Computed values

Task: estimate the PET-OMat-S (machine-learned potential) result for Sn5S2Te3 [Cm, No. 8].
Answer: GH 15.21 GPa, Hill Young's modulus EH 39.15 GPa, polycrystalline Poisson's ratio ν (Hill average) 0.287, longitudinal sound speed in the polycrystalline material 2.969 km s⁻¹, transverse acoustic velocity vT in polycrystalline form 1.623 km s⁻¹ and Debye temperature (elastic) 173.6 K

Task: estimate the PET-OMAD-S (machine-learned potential) result for SnHfScN [P-3m1, No. 164].
Answer: GH 65.07 GPa, Hill Young's modulus EH 166.4 GPa, C11 203.9 GPa, C12 74.75 GPa, C13 91.44 GPa and C33 205.3 GPa

Task: estimate the GGA-PBEsol result for PbGeSi4 [Imm2, No. 44].
Answer: GH 42.18 GPa, Hill Young's modulus EH 105.7 GPa, polycrystalline Poisson's ratio ν (Hill average) 0.253, longitudinal sound speed in the polycrystalline material 5.218 km s⁻¹, transverse acoustic velocity vT in polycrystalline form 3.002 km s⁻¹ and Debye temperature (elastic) 348.1 K

Task: estimate the PET-OMat-S (machine-learned potential) result for Al2PtRu2Ti [Cmmm, No. 65].
Answer: GH 104.5 GPa, Hill Young's modulus EH 267.6 GPa, polycrystalline Poisson's ratio ν (Hill average) 0.280, longitudinal sound speed in the polycrystalline material 5.930 km s⁻¹, transverse acoustic velocity vT in polycrystalline form 3.277 km s⁻¹ and Debye temperature (elastic) 449.0 K